Relaxed structures from a DFT study of interstitial O near the interface of amorphous HfO2 on amorphous In2O3

They can include metastable forms and reference structures, such as a clean host or a free molecule. Learned potentials proposed many of the starting structures, and made any amorphous part.

A periodic cell (Hf40In52O159, charge -2), relaxed in r2SCAN:
251
Lattice="11 0 0 0 11 0 0 0 26.2338" pbc="T T T"
O 9.525 7.129 0.234
Hf 7.709 8.145 0.215
O 5.857 9.473 0.209
Hf 5.552 5.516 0.325
O 0.012 4.583 0.376
O 1.066 0.838 0.55
O 3.876 6.5 0.511
In 9.851 0.237 0.646
In 1.805 5.721 0.617
O 7.743 0.84 0.724
O 2.72 3.695 0.981
O 2.81 9.687 1.094
In 5.739 0.344 1.378
In 0.758 2.928 1.412
In 4.345 8.317 1.472
O 3.785 1.281 1.577
O 6.464 7.206 1.62
O 8.668 9.304 1.665
O 9.887 2.014 1.877
In 10.72 8.325 1.907
In 7.92 2.931 2.046
O 5.576 4.624 2.09
O 1.532 7.284 2.086
In 2.124 0.161 2.442
O 6.104 2.027 2.604
In 4.19 3.081 2.693
O 1.002 4.784 2.883
O 8.255 4.836 2.903
O 0.177 10.212 3.006
O 5.596 10.122 3.167
O 1.36 1.967 3.27
O 4.285 7.463 3.422
In 7.496 9.198 3.359
In 6.469 5.967 3.469
In 10.128 5.356 3.623
In 2.359 6.446 3.805
O 10.102 7.491 3.795
In 10.255 1.462 3.912
O 8.221 2.091 4.086
O 3.5 4.511 4.167
O 7.213 7.579 4.516
O 2.654 10.558 4.475
In 6.323 0.985 4.56
O 4.342 1.997 4.635
In 1.573 3.613 4.647
O 10.432 3.438 4.764
In 4.222 9.048 4.862
O 7.879 10.512 4.904
In 0.747 9.567 4.981
O 2.23 8.058 5.271
O 6.409 4.994 5.415
In 8.277 3.582 5.587
O 1.307 5.58 5.593
O 10.69 0.477 5.67
O 9.224 5.475 5.665
In 8.983 7.506 5.727
In 4.782 3.705 5.833
In 3.162 0.867 6.117
O 5.068 10.685 6.179
O 6.667 2.37 6.261
O 1.811 2.583 6.443
O 10.362 8.934 6.481
O 4.621 7.88 6.625
In 8.957 10.562 6.658
In 10.78 4.923 7.008
In 2.639 6.747 6.989
In 6.023 6.305 7.184
O 4.158 5.169 7.264
O 7.595 7.822 7.265
O 9.619 3.096 7.445
In 0.297 1.589 7.508
O 4.163 2.308 7.482
O 1.845 10.932 7.621
In 5.927 1.27 7.858
In 5.7 9.258 7.923
O 7.371 10.702 8.096
O 1.53 5.058 8.222
O 10.164 6.529 8.181
O 10.075 0.121 8.401
In 2.937 3.627 8.538
In 0.385 9.34 8.543
O 7.293 5.079 8.612
O 1.775 7.804 8.561
In 8.364 7.038 9.139
O 5.873 7.546 9.122
O 4.66 10.893 9.052
In 8.515 3.285 9.288
O 1.429 2.209 9.374
In 2.637 0.399 9.602
O 6.543 2.321 9.592
In 0.755 6.282 9.698
O 9.612 8.817 9.703
O 10.256 4.323 9.934
In 8.594 10.729 9.993
O 3.994 4.179 10.209
In 5.978 4.481 10.174
O 1.312 10.06 10.46
O 9.317 1.761 10.656
O 9.941 5.53 10.726
In 5.548 0.776 10.888
O 6.652 9.971 10.866
In 0.335 2.855 11.111
O 7.88 7.368 11.203
In 5.683 7.982 11.167
O 7.725 4.162 11.317
O 3.582 7.446 11.276
O 3.571 1.134 11.374
O 1.606 4.728 11.472
O 0.612 7.299 11.51
O 5.713 5.88 11.746
In 9.731 8.266 11.803
In 2.079 8.726 11.851
In 3.612 5.425 11.952
O 9.019 10.262 12.079
In 8.249 2.538 12.448
O 6.696 1.146 12.538
In 7.687 5.841 12.673
O 0.952 1.569 12.764
In 0.156 5.538 12.83
O 10.23 3.643 12.871
In 3.033 2.247 13.072
O 4.442 3.717 13.123
O 5.804 8.652 13.221
In 7.184 10.21 13.229
In 10.5 0.022 13.288
O 9.492 6.814 13.393
O 0.179 9.085 13.366
O 3.122 9.135 13.585
O 9.257 1.552 14.038
O 7.187 3.465 14.187
O 1.633 3.883 14.208
O 3.969 6.097 14.161
O 3.639 1.022 14.641
Hf 0.12 2.663 14.608
O 6.759 6.01 14.552
O 0.763 6.405 14.688
Hf 4.5 8.099 14.724
O 8.678 9.226 14.728
Hf 5.405 4.342 14.787
In 2.215 10.446 14.876
Hf 10.45 8.027 15.104
O 6.892 0.354 15.168
O 0.478 0.556 15.162
Hf 2.407 5.506 15.494
Hf 7.929 2.209 15.627
O 9.681 3.65 15.65
O 1.209 8.799 15.743
O 3.598 3.878 15.937
O 6.117 8.398 15.886
O 3.842 9.758 16.12
Hf 4.927 0.628 16.203
O 5.896 2.606 16.281
O 9.262 6.542 16.274
O 3.326 7.165 16.34
Hf 7.167 6.843 16.408
Hf 8.089 10.087 16.492
O 9.131 0.849 16.611
O 0.888 2.458 16.619
O 5.713 5.376 16.686
O 10.076 9.434 16.91
Hf 9.405 4.752 17.287
Hf 0.088 0.754 17.395
O 1.713 5.066 17.353
Hf 2.292 8.517 17.398
O 8.042 3.247 17.479
O 6.246 10.713 17.488
O 3.674 1.189 17.642
Hf 2.571 3.141 17.637
O 7.859 8.376 17.749
O 1.547 10.425 17.864
Hf 6.239 4.004 17.986
O 0.662 7.498 18.149
O 7.653 5.632 18.23
O 4.399 3.47 18.552
O 10.605 4.456 18.798
Hf 9.919 8.625 18.791
O 8.481 10.382 18.825
O 10.088 1.555 19.041
O 1.503 1.673 18.961
Hf 6.576 9.669 19.122
O 3.177 9.046 19.222
Hf 2.932 0.159 19.369
Hf 1.206 5.831 19.368
O 5.845 7.833 19.37
O 2.134 3.902 19.627
O 3.148 6.283 19.555
O 9.082 7.177 19.888
O 4.974 10.72 19.911
Hf 0.249 2.926 20.129
O 6.151 4.461 20.074
Hf 7.162 6.394 20.2
O 10.516 9.886 20.234
Hf 8.95 0.595 20.426
Hf 4.103 3.662 20.522
Hf 4.039 7.661 20.517
O 7.216 1.788 20.584
O 0.535 7.402 20.671
O 3.675 1.702 20.779
O 7.193 10.233 21.055
O 0.297 4.906 21.185
O 1.938 10.747 21.209
O 9.592 2.483 21.336
O 8.441 5.125 21.282
Hf 5.639 0.764 21.538
O 5.5 6.635 21.504
Hf 0.864 9.09 21.727
Hf 7.462 3.477 21.823
Hf 9.912 6.524 21.835
O 1.103 2.466 21.988
O 3.208 4.718 21.969
O 7.815 7.591 21.969
O 5.386 2.842 22.14
O 2.802 8.046 22.052
O 9.342 0.111 22.366
O 10.026 8.52 22.631
O 4.266 10.919 22.72
Hf 2.484 1.057 22.819
Hf 8.055 9.55 22.876
Hf 1.325 4.44 23.022
O 6.478 4.768 23.189
O 0.639 6.442 23.226
Hf 10.239 1.781 23.286
Hf 6.53 6.786 23.377
O 6.796 0.3 23.502
O 8.212 2.735 23.491
Hf 4.453 4.399 23.613
O 6.166 8.815 23.609
O 0.825 0.59 23.811
O 3.006 2.819 23.806
O 1.17 9.027 23.812
O 9.184 6.28 23.868
O 10.747 3.657 23.991
O 4.596 6.431 23.972
Hf 2.645 7.303 24.02
O 2.525 5.225 24.485
Hf 5.047 10.291 24.533
Hf 10.483 7.869 24.681
O 8.58 8.997 24.786
O 3.152 0.428 24.856
O 3.538 8.915 24.89
O 9.385 1.106 25.016
Hf 7.456 1.758 25.111
In 9.403 4.783 25.342
O 6.912 6.538 25.417
O 4.986 3.896 25.504
O 5.499 1.132 25.564
O 1.291 7.365 25.603
Hf 1.796 10.086 25.558
In 3.554 2.245 25.875
O 7.862 3.575 26.156
O 10.88 9.486 26.221

A periodic cell (Hf40In52O159), relaxed in r2SCAN:
251
Lattice="11 0 0 0 11 0 0 0 26.2338" pbc="T T T"
O 10.885 9.493 0.013
O 9.523 7.142 0.246
Hf 7.716 8.156 0.198
O 5.848 9.475 0.242
Hf 5.582 5.488 0.326
O 10.998 4.589 0.418
O 3.902 6.468 0.536
In 9.837 0.237 0.616
O 1.07 0.828 0.57
In 1.817 5.713 0.566
O 7.733 0.88 0.739
O 2.724 3.689 0.992
O 2.81 9.665 1.114
In 5.732 0.347 1.381
In 0.77 2.917 1.416
In 4.35 8.3 1.442
O 3.782 1.274 1.587
O 6.513 7.211 1.657
O 8.676 9.339 1.652
O 9.911 1.991 1.873
In 10.721 8.321 1.899
In 7.93 2.863 2.04
O 5.579 4.609 2.102
O 1.505 7.239 2.088
In 2.131 0.14 2.444
O 6.1 2.017 2.633
In 4.187 3.067 2.69
O 1.019 4.744 2.904
O 8.246 4.713 3.038
O 0.21 10.168 3.07
O 5.627 10.129 3.181
O 1.377 1.941 3.284
In 7.484 9.129 3.306
O 4.268 7.464 3.405
In 6.484 5.926 3.46
In 10.151 5.315 3.612
O 9.987 7.431 3.715
In 2.363 6.419 3.79
In 10.29 1.398 3.888
O 8.253 1.966 4.072
O 3.505 4.492 4.178
In 6.348 0.908 4.54
O 7.131 7.561 4.521
O 2.703 10.518 4.465
O 4.348 1.971 4.623
O 10.425 3.39 4.744
In 1.57 3.589 4.663
In 4.258 9.003 4.866
O 7.915 10.393 4.894
In 0.823 9.575 5.044
O 2.258 8.017 5.29
O 6.423 4.968 5.41
In 8.307 3.548 5.501
O 1.271 5.565 5.574
In 8.946 7.49 5.635
O 10.715 0.44 5.663
O 9.242 5.463 5.684
In 4.811 3.667 5.802
In 3.213 0.835 6.084
O 5.125 10.646 6.115
O 6.693 2.346 6.195
O 1.841 2.531 6.431
O 10.375 8.847 6.447
In 9.002 10.513 6.623
O 4.641 7.852 6.651
In 10.763 4.909 7.037
In 2.634 6.685 6.995
O 4.181 5.129 7.234
In 6.035 6.257 7.159
O 7.602 7.823 7.204
O 4.215 2.266 7.446
O 9.639 3.058 7.407
In 0.324 1.543 7.493
O 1.876 10.836 7.496
In 6.003 1.272 7.818
In 5.784 9.222 7.893
O 7.42 10.694 8.027
O 1.578 4.984 8.144
O 10.113 6.43 8.336
O 10.136 0.044 8.359
In 2.977 3.56 8.499
In 0.35 9.187 8.539
O 7.292 5.035 8.573
O 1.713 7.647 8.578
O 4.694 10.823 8.916
In 8.283 7.074 9.103
O 5.969 7.494 9.11
O 1.529 2.099 9.319
In 8.705 3.404 9.335
In 2.668 0.265 9.469
O 6.576 2.228 9.589
In 0.725 6.017 9.744
O 9.56 8.811 9.688
O 10.483 4.274 9.938
In 8.632 10.738 9.96
O 4.021 4.102 10.188
In 6.02 4.37 10.151
O 1.353 9.948 10.336
O 9.303 1.708 10.598
O 6.697 9.849 10.693
In 5.578 0.612 10.768
In 0.407 2.825 11.04
O 7.785 4.085 11.229
O 8.01 7.173 11.201
In 5.742 7.885 11.169
O 3.603 0.932 11.259
O 3.605 7.402 11.254
O 0.511 7.225 11.43
O 1.664 4.768 11.527
O 5.78 5.793 11.742
In 9.717 8.308 11.806
In 2.066 8.677 11.802
In 3.688 5.39 11.94
O 8.962 10.273 12.081
In 8.122 2.388 12.363
O 6.568 1.03 12.505
In 7.783 5.744 12.745
O 1.037 1.745 12.782
O 10.091 3.435 12.78
In 3.147 2.094 12.904
O 9.702 4.804 13.02
In 0.49 5.764 13.012
O 4.37 3.688 13.127
O 5.859 8.595 13.173
O 0.383 9.2 13.27
In 7.159 10.182 13.304
O 9.544 7.161 13.547
O 3.194 9.085 13.515
In 10.268 10.878 13.591
O 9.196 1.564 14.039
O 7.121 3.405 14.091
O 4.025 6.092 14.193
O 1.394 4.16 14.305
O 3.639 0.997 14.58
Hf 0.136 2.674 14.627
O 6.834 5.948 14.594
Hf 4.52 8.115 14.73
O 8.83 9.511 14.724
In 2.205 10.428 14.72
Hf 5.389 4.328 14.788
O 0.893 6.637 14.832
O 6.861 0.379 15.183
O 0.508 0.608 15.169
Hf 10.445 8.058 15.198
Hf 7.911 2.25 15.614
O 9.637 3.647 15.63
Hf 2.464 5.549 15.582
O 6.222 8.448 15.789
O 1.193 8.962 15.774
O 3.557 3.856 15.918
O 3.853 9.787 16.064
Hf 4.894 0.635 16.193
O 5.878 2.657 16.258
O 9.273 6.582 16.308
Hf 7.167 6.855 16.432
O 3.366 7.241 16.356
O 9.118 0.898 16.62
O 0.866 2.501 16.623
Hf 8.068 10.152 16.559
O 5.675 5.405 16.687
O 10.057 9.487 16.971
Hf 9.393 4.753 17.282
Hf 0.082 0.78 17.418
O 1.758 5.101 17.407
Hf 2.286 8.595 17.39
O 8.017 3.271 17.481
O 6.207 10.735 17.501
O 3.643 1.204 17.631
Hf 2.557 3.143 17.663
O 7.843 8.402 17.758
Hf 6.218 4.034 17.988
O 1.511 10.451 17.956
O 0.672 7.532 18.127
O 7.642 5.651 18.229
O 4.385 3.482 18.559
O 10.604 4.483 18.786
Hf 9.937 8.646 18.833
O 8.445 10.425 18.834
O 1.491 1.715 18.963
O 10.078 1.581 19.054
Hf 6.55 9.699 19.148
O 3.198 9.076 19.212
Hf 2.922 0.19 19.395
Hf 1.207 5.862 19.373
O 5.835 7.856 19.374
O 3.149 6.287 19.596
O 2.12 3.925 19.655
O 9.062 7.201 19.899
O 4.961 10.762 19.929
Hf 0.232 2.96 20.14
O 6.133 4.494 20.078
Hf 7.148 6.419 20.204
O 10.482 9.927 20.269
Hf 8.933 0.626 20.44
Hf 4.084 3.704 20.53
Hf 4.029 7.692 20.521
O 7.199 1.819 20.604
O 0.503 7.455 20.646
O 3.658 1.739 20.799
O 7.176 10.258 21.076
O 0.28 4.941 21.191
O 1.924 10.775 21.218
O 9.575 2.516 21.348
O 8.425 5.155 21.294
O 5.489 6.667 21.514
Hf 5.623 0.804 21.553
Hf 0.849 9.123 21.74
Hf 7.45 3.508 21.834
Hf 9.897 6.551 21.837
O 1.084 2.495 22.003
O 3.192 4.745 21.997
O 7.806 7.616 21.986
O 2.785 8.082 22.05
O 5.37 2.88 22.156
O 9.322 0.145 22.384
O 10.016 8.543 22.644
O 4.255 10.941 22.735
Hf 2.468 1.081 22.831
Hf 8.051 9.574 22.885
Hf 1.313 4.465 23.029
O 6.468 4.793 23.212
O 0.647 6.478 23.219
Hf 10.231 1.81 23.29
Hf 6.504 6.811 23.375
O 6.784 0.334 23.522
O 8.205 2.78 23.512
Hf 4.445 4.411 23.621
O 6.173 8.84 23.645
O 0.808 0.615 23.821
O 2.997 2.834 23.824
O 1.165 9.053 23.822
O 9.2 6.298 23.886
O 10.746 3.681 24.014
O 4.574 6.446 23.973
Hf 2.637 7.322 24.008
O 2.5 5.242 24.52
Hf 5.037 10.312 24.535
Hf 10.483 7.883 24.681
O 8.597 9.035 24.803
O 3.139 0.433 24.871
O 3.539 8.92 24.905
O 9.365 1.139 25.023
Hf 7.438 1.785 25.105
In 9.403 4.788 25.35
O 6.898 6.563 25.423
O 4.985 3.891 25.513
O 5.489 1.14 25.583
O 1.295 7.395 25.611
Hf 1.799 10.08 25.57
In 3.547 2.246 25.877
O 7.841 3.615 26.189

A periodic cell (Hf40In52O159), relaxed in r2SCAN:
251
Lattice="11 0 0 0 11 0 0 0 26.2338" pbc="T T T"
O 10.879 9.488 0.015
Hf 7.713 8.141 0.244
O 9.532 7.134 0.261
O 5.842 9.446 0.26
O 0.031 4.585 0.398
Hf 5.629 5.452 0.378
In 1.842 5.71 0.547
O 3.938 6.429 0.526
In 9.858 0.239 0.63
O 1.086 0.838 0.555
O 7.75 0.852 0.741
O 2.742 3.684 1
O 2.807 9.678 1.106
In 5.754 0.315 1.403
In 0.781 2.933 1.425
In 4.316 8.276 1.417
O 3.804 1.26 1.594
O 6.546 7.159 1.685
O 8.663 9.29 1.717
O 9.921 2.001 1.863
In 10.722 8.293 1.904
O 1.549 7.26 2.047
In 7.941 2.875 2.051
O 5.61 4.594 2.161
In 2.136 0.154 2.439
O 6.108 2.004 2.63
In 4.192 3.057 2.707
O 1.026 4.787 2.924
O 8.312 4.762 2.946
O 0.173 10.228 3.007
O 5.653 10.12 3.237
O 1.415 1.963 3.273
O 4.264 7.487 3.383
In 7.528 9.108 3.424
In 6.576 5.916 3.508
In 10.166 5.361 3.673
In 2.367 6.41 3.766
In 10.307 1.399 3.874
O 10.193 7.515 3.866
O 8.252 1.977 4.065
O 3.503 4.482 4.189
O 2.633 10.53 4.492
In 6.333 0.933 4.55
O 7.332 7.497 4.606
O 4.345 1.961 4.652
O 10.452 3.354 4.713
In 1.566 3.595 4.678
In 4.205 9.039 4.826
In 0.714 9.481 4.93
O 7.849 10.445 4.964
O 2.215 8.008 5.23
O 6.426 4.964 5.444
In 8.344 3.498 5.533
O 9.255 5.366 5.645
O 1.299 5.529 5.645
O 10.71 0.475 5.669
In 4.81 3.68 5.817
In 9.05 7.403 5.94
In 3.158 0.844 6.118
O 6.706 2.326 6.237
O 5.055 10.658 6.198
O 1.822 2.589 6.493
O 4.622 7.847 6.539
O 10.367 8.993 6.474
In 8.974 10.596 6.648
In 2.652 6.716 6.943
In 10.799 4.911 7.142
In 6.007 6.298 7.198
O 4.171 5.136 7.251
O 9.617 3.031 7.414
O 7.518 7.821 7.398
In 0.308 1.549 7.505
O 4.185 2.294 7.458
O 1.855 10.916 7.621
In 5.93 1.246 7.83
O 10.065 6.707 7.785
In 5.7 9.229 7.89
O 7.38 10.707 8.082
O 1.59 5.107 8.29
O 10.086 0.096 8.411
In 2.942 3.591 8.503
O 1.819 7.81 8.506
In 0.357 9.261 8.525
O 7.29 5.09 8.614
O 4.662 10.895 9.029
O 5.523 7.543 9.098
In 8.543 6.928 9.157
In 8.493 3.28 9.25
O 1.438 2.183 9.369
In 2.623 0.345 9.597
O 6.539 2.331 9.559
O 10.303 4.329 9.644
O 9.618 8.796 9.709
In 1.39 6.322 9.965
In 8.598 10.711 9.971
O 3.981 4.157 10.203
In 5.962 4.499 10.162
O 10.211 5.625 10.319
O 1.326 9.981 10.442
O 9.299 1.792 10.618
In 5.549 0.752 10.846
O 6.66 9.95 10.81
In 0.289 2.906 11.045
O 7.857 7.308 11.138
In 5.67 7.961 11.1
O 3.258 7.237 11.163
O 3.574 1.082 11.347
O 7.755 4.227 11.271
O 1.607 4.7 11.496
O 0.525 7.285 11.597
O 5.668 5.899 11.739
In 9.672 8.263 11.813
In 3.629 5.341 12.049
In 1.989 8.722 11.958
O 9.007 10.274 12.049
In 8.22 2.575 12.416
O 6.699 1.143 12.482
O 0.926 1.617 12.722
In 7.627 5.856 12.707
O 10.194 3.69 12.783
In 0.139 5.551 12.881
In 3.014 2.19 13.029
O 4.423 3.662 13.146
O 5.769 8.629 13.131
In 7.159 10.21 13.216
In 10.457 0.04 13.305
O 9.435 6.815 13.388
O 0.177 9.122 13.367
O 3.143 9.142 13.582
O 9.245 1.602 14
O 7.167 3.489 14.154
O 1.571 3.967 14.196
O 3.947 6.092 14.161
O 3.621 1.022 14.625
Hf 0.108 2.692 14.589
O 6.693 6.024 14.568
O 0.73 6.453 14.712
Hf 4.508 8.104 14.738
O 8.687 9.299 14.669
Hf 5.376 4.331 14.826
In 2.211 10.455 14.894
O 6.872 0.376 15.136
O 0.477 0.591 15.135
Hf 10.427 8.067 15.126
Hf 2.377 5.532 15.512
Hf 7.919 2.229 15.604
O 9.663 3.679 15.615
O 1.201 8.825 15.741
O 6.167 8.447 15.814
O 3.561 3.894 15.933
O 3.857 9.767 16.105
Hf 4.914 0.643 16.201
O 5.882 2.633 16.258
O 9.217 6.556 16.259
O 3.324 7.197 16.326
Hf 7.147 6.855 16.433
Hf 8.062 10.098 16.471
O 9.123 0.858 16.578
O 0.871 2.494 16.597
O 5.693 5.381 16.71
O 10.031 9.392 16.874
Hf 9.393 4.764 17.278
Hf 0.078 0.802 17.394
O 1.699 5.093 17.363
Hf 2.268 8.531 17.411
O 8.034 3.259 17.455
O 6.241 10.741 17.476
O 3.654 1.207 17.629
Hf 2.556 3.164 17.649
O 7.819 8.395 17.743
O 1.519 10.447 17.85
Hf 6.239 4.013 18.009
O 0.641 7.518 18.145
O 7.649 5.64 18.239
O 4.389 3.484 18.554
O 10.589 4.475 18.794
Hf 9.897 8.645 18.797
O 8.478 10.398 18.811
O 1.486 1.703 18.945
O 10.071 1.579 19.036
Hf 6.567 9.693 19.121
O 3.164 9.08 19.209
Hf 2.919 0.183 19.37
Hf 1.187 5.852 19.379
O 5.832 7.857 19.362
O 3.124 6.322 19.545
O 2.123 3.926 19.635
O 9.051 7.218 19.899
O 4.965 10.743 19.906
Hf 0.231 2.949 20.136
O 6.136 4.478 20.084
Hf 7.144 6.416 20.218
O 10.5 9.909 20.234
Hf 8.941 0.607 20.429
Hf 4.091 3.679 20.531
Hf 4.027 7.692 20.508
O 7.207 1.806 20.591
O 0.506 7.423 20.669
O 3.664 1.718 20.779
O 7.19 10.244 21.057
O 0.28 4.919 21.191
O 1.923 10.772 21.205
O 9.583 2.493 21.343
O 8.431 5.141 21.284
Hf 5.629 0.782 21.538
O 5.483 6.668 21.499
Hf 0.845 9.114 21.725
Hf 7.45 3.495 21.835
Hf 9.897 6.539 21.846
O 1.094 2.483 21.993
O 3.197 4.73 21.984
O 7.803 7.592 22
O 2.783 8.084 22.035
O 5.374 2.857 22.148
O 9.332 0.123 22.372
O 10.013 8.532 22.642
O 4.261 10.932 22.727
Hf 2.474 1.072 22.825
Hf 8.05 9.56 22.891
Hf 1.317 4.45 23.027
O 6.46 4.791 23.197
O 0.649 6.461 23.217
Hf 10.233 1.793 23.288
Hf 6.487 6.809 23.39
O 6.791 0.322 23.516
O 8.204 2.764 23.51
Hf 4.441 4.408 23.63
O 6.16 8.839 23.626
O 0.816 0.606 23.819
O 3.001 2.826 23.823
O 1.159 9.049 23.812
O 9.212 6.283 23.899
O 4.555 6.451 23.935
O 10.747 3.664 24.006
Hf 2.629 7.321 23.992
O 2.506 5.236 24.513
Hf 5.035 10.305 24.535
Hf 10.478 7.877 24.686
O 8.579 9.007 24.809
O 3.148 0.429 24.863
O 3.535 8.914 24.905
O 9.372 1.122 25.021
Hf 7.446 1.767 25.112
In 9.416 4.774 25.359
O 6.885 6.563 25.432
O 4.998 3.885 25.518
O 5.502 1.115 25.595
O 1.297 7.392 25.599
Hf 1.792 10.084 25.562
In 3.561 2.234 25.886
O 7.839 3.606 26.188

A periodic cell (Hf40In52O159, charge +1, net moment 1 μB), relaxed in r2SCAN:
251
Lattice="11 0 0 0 11 0 0 0 26.2338" pbc="T T T"
O 7.776 3.684 0.005
O 10.87 9.498 -0.002
O 9.551 7.143 0.266
Hf 7.699 8.12 0.256
O 5.797 9.378 0.309
O 0.013 4.593 0.429
Hf 5.774 5.369 0.387
O 1.05 0.869 0.544
In 1.891 5.647 0.466
O 4.038 6.319 0.471
In 9.808 0.22 0.657
O 7.715 0.882 0.75
O 2.725 3.662 0.999
O 2.732 9.739 1.067
In 4.079 8.208 1.278
In 5.733 0.265 1.428
In 0.755 2.918 1.409
O 3.795 1.254 1.598
O 6.739 6.965 1.64
O 8.662 9.341 1.679
In 10.812 8.271 1.83
O 9.899 1.995 1.878
O 1.728 7.274 1.942
In 7.91 2.841 2.074
O 5.621 4.541 2.189
In 2.114 0.184 2.435
O 6.091 1.96 2.659
In 4.189 3.037 2.719
O 1.025 4.834 2.946
O 0.186 10.22 2.984
O 8.259 4.648 3.172
O 1.401 1.991 3.28
O 4.365 7.468 3.292
O 5.705 10.132 3.302
In 7.613 9.147 3.428
In 6.503 5.955 3.513
In 10.156 5.397 3.659
In 2.433 6.385 3.689
O 10.263 7.534 3.777
In 10.31 1.41 3.893
O 8.256 1.913 4.078
O 3.495 4.493 4.19
O 2.658 10.528 4.476
In 6.345 0.922 4.578
O 7.395 7.507 4.561
O 4.334 1.978 4.668
O 10.433 3.373 4.727
In 1.546 3.623 4.691
In 4.261 9.05 4.738
In 0.735 9.461 4.892
O 7.868 10.415 5.025
O 2.261 7.989 5.112
In 8.302 3.587 5.391
O 6.383 5.029 5.458
O 10.744 0.465 5.672
O 9.284 5.425 5.656
O 1.285 5.545 5.685
In 4.801 3.694 5.823
In 9.035 7.433 5.959
In 3.16 0.848 6.11
O 6.716 2.401 6.223
O 5.09 10.705 6.197
O 1.829 2.613 6.504
O 4.628 7.892 6.501
O 10.412 8.956 6.465
In 9.019 10.596 6.67
In 2.662 6.747 6.845
In 10.784 4.979 7.144
O 4.119 5.171 7.236
In 5.967 6.322 7.184
O 7.476 7.889 7.339
In 0.318 1.565 7.514
O 4.192 2.318 7.466
O 9.683 3.105 7.486
O 1.879 10.934 7.606
In 5.946 1.274 7.795
O 9.982 6.704 7.919
In 5.7 9.273 7.856
O 7.411 10.759 8.105
O 10.13 0.084 8.419
O 1.497 5.064 8.384
O 1.887 7.811 8.437
In 2.907 3.587 8.479
In 0.351 9.203 8.54
O 7.258 5.125 8.614
O 4.683 10.9 9.004
In 8.357 7.057 9.14
O 5.611 7.575 9.099
In 8.459 3.302 9.204
O 1.432 2.176 9.393
O 6.512 2.377 9.535
In 2.636 0.324 9.571
O 9.569 8.827 9.697
O 10.262 4.44 9.888
In 1.749 6.353 9.968
In 8.624 10.761 9.982
O 3.927 4.323 10.147
In 5.933 4.519 10.163
O 1.361 9.927 10.393
O 9.308 1.86 10.576
O 9.872 5.506 10.578
In 5.563 0.779 10.807
O 6.647 9.966 10.838
In 0.35 2.821 11.117
In 5.645 7.985 11.12
O 3.299 7.271 11.21
O 7.834 7.338 11.17
O 3.592 1.119 11.291
O 7.73 4.236 11.267
O 0.508 7.224 11.42
O 1.635 4.724 11.522
O 5.664 5.915 11.751
In 9.679 8.264 11.782
In 1.924 8.72 11.983
O 9.008 10.292 12.042
In 3.654 5.331 12.126
O 6.705 1.188 12.45
In 8.245 2.596 12.413
In 7.612 5.868 12.728
O 0.995 1.613 12.79
O 10.22 3.673 12.785
In 0.166 5.546 12.88
In 3.054 2.158 13.019
O 5.762 8.634 13.143
O 4.452 3.638 13.153
In 7.111 10.239 13.162
O 0.173 9.035 13.324
O 9.453 6.804 13.368
O 3.137 9.121 13.574
In 10.235 10.854 13.618
O 9.246 1.621 14.008
O 7.185 3.488 14.168
O 1.561 4.004 14.219
O 3.959 6.087 14.179
O 3.652 1.002 14.618
Hf 0.141 2.669 14.574
O 6.687 6.016 14.589
O 8.773 9.394 14.621
O 0.749 6.453 14.711
Hf 4.517 8.117 14.758
Hf 5.393 4.311 14.851
In 2.228 10.458 14.878
O 6.877 0.36 15.122
O 0.48 0.561 15.173
Hf 10.442 8.002 15.15
Hf 2.391 5.516 15.527
Hf 7.931 2.219 15.613
O 9.68 3.65 15.624
O 1.197 8.834 15.722
O 6.227 8.46 15.785
O 3.57 3.878 15.938
O 3.872 9.756 16.094
Hf 4.926 0.64 16.209
O 9.197 6.533 16.242
O 5.891 2.618 16.264
O 3.332 7.2 16.332
Hf 7.138 6.838 16.465
Hf 8.05 10.073 16.481
O 9.131 0.823 16.571
O 0.899 2.477 16.588
O 5.691 5.36 16.731
O 10.002 9.316 16.864
Hf 9.394 4.74 17.274
Hf 0.086 0.815 17.416
O 1.705 5.078 17.366
Hf 2.254 8.527 17.405
O 8.04 3.237 17.466
O 6.248 10.737 17.481
O 3.647 1.188 17.628
Hf 2.563 3.152 17.661
O 7.805 8.377 17.757
O 1.494 10.435 17.86
Hf 6.249 3.993 18.031
O 0.634 7.495 18.111
O 7.655 5.621 18.249
O 4.398 3.455 18.563
O 10.592 4.463 18.786
Hf 9.903 8.632 18.812
O 8.483 10.387 18.807
O 1.48 1.699 18.95
O 10.057 1.588 19.043
Hf 6.568 9.688 19.134
O 3.16 9.085 19.189
O 5.824 7.856 19.348
Hf 2.916 0.176 19.378
Hf 1.186 5.842 19.368
O 3.114 6.328 19.524
O 2.126 3.918 19.639
O 9.032 7.223 19.906
O 4.963 10.737 19.915
Hf 0.222 2.947 20.145
O 6.133 4.469 20.093
Hf 7.135 6.411 20.222
O 10.496 9.921 20.236
Hf 8.939 0.601 20.439
Hf 4.094 3.669 20.54
Hf 4.016 7.697 20.489
O 7.204 1.805 20.602
O 0.481 7.432 20.624
O 3.657 1.709 20.794
O 7.195 10.244 21.062
O 0.273 4.911 21.181
O 1.914 10.772 21.206
O 8.43 5.133 21.278
O 9.576 2.487 21.364
O 5.464 6.67 21.469
Hf 5.631 0.778 21.551
Hf 0.834 9.111 21.711
Hf 7.447 3.497 21.849
Hf 9.894 6.531 21.839
O 1.085 2.476 21.996
O 3.192 4.725 21.978
O 7.789 7.58 22.011
O 2.768 8.104 22.011
O 5.372 2.849 22.16
O 9.331 0.121 22.388
O 10.004 8.522 22.626
O 4.258 10.919 22.732
Hf 2.478 1.077 22.816
Hf 8.053 9.553 22.901
Hf 1.318 4.441 23.014
O 6.441 4.81 23.179
O 0.687 6.469 23.162
Hf 10.222 1.792 23.311
Hf 6.427 6.833 23.37
O 6.787 0.345 23.53
O 8.203 2.804 23.547
Hf 4.433 4.411 23.634
O 6.144 8.863 23.617
O 0.818 0.61 23.842
O 2.991 2.832 23.813
O 1.142 9.055 23.8
O 9.271 6.263 23.899
O 4.503 6.468 23.873
O 10.764 3.658 24.024
Hf 2.598 7.328 23.963
O 2.498 5.226 24.515
Hf 5.015 10.296 24.546
Hf 10.467 7.871 24.678
O 3.15 0.45 24.844
O 8.576 8.993 24.803
O 3.498 8.911 24.933
O 9.343 1.134 25.044
Hf 7.411 1.771 25.115
In 9.417 4.763 25.361
O 6.883 6.577 25.373
O 5.03 3.838 25.495
Hf 1.738 10.158 25.509
O 5.491 1.071 25.62
O 1.27 7.348 25.578
In 3.572 2.234 25.886
